(001)Si/HfSiO4 structure, Si atom (bonded to 1 O at 1.67 Å, 2 Si at 2.36 to 2.37 Å and 1 Hf at 2.79 Å; 1.3 Å from the defect's centre; 0.4 Å into the Si from the interface) at an O vacancy (charge 0; 0.4 Å into the amorphous HfSiO4 from the interface) in a stack / HSE06 ΔSCF (remark: atoms' shifts narrowly missed their lab check; one small model of the interface; the frozen core made Si's shifts 12% too large in test molecules) / ΔE_B(Si 2p) referenced to the mean E_B inside the Si without the defect: 0.28 eV